DFT results

a Si dangling bond (backed by three Si) near the interface of HfO2 on Si(001), 0.7 Å into the Si from interface 2, the lower (001) face of Si against HfO2, total charge 0, reaction: Si-H + NH3 → Si-NH2 + H2 | RPBE (remark: one path at one site in one model; an end point may not be fully relaxed; more than one step, with one saddle converged; not checked against measurements) | energy of the transition state relative to the neutral passivated site alone and NH3 in the gas 1.37 eV